[HSE06 with spin-orbit coupling where it matters] Sr2CdP2 (strontium cadmium phosphide) (No. 36), carriers: both: average electron effective mass = 0.20 m_e
[HSE06 with spin-orbit coupling where it matters, over all directions] Cd2ZnO3 (Imm2): average electron effective mass = 0.19 m_e
[HSE06 with spin-orbit coupling where it matters, over all directions] ZnMoN2 (zinc molybdenum nitride) (No. 186): average electron effective mass = 0.58 m_e
[r2SCAN, without spin-orbit coupling, over all directions] PON (No. 19): average electron effective mass = 0.59 m_e